HfAs2O7 (hafnium pyroarsenate) [P21/c, monoclinic] / r2SCAN / electron mass (along a): 0.57 m_e / electron mass (along b): 0.58 m_e / electron mass (normal to the ab plane): 0.63 m_e
C6H11AlCl2O [P-1, triclinic] / r2SCAN+rVV10 / electron mass (at 17° from the normal to the bc plane): 0.89 m_e / electron mass (at 24° from [1−10]): 2.3 m_e / electron mass (at 12° from [11−1]): 6.0 m_e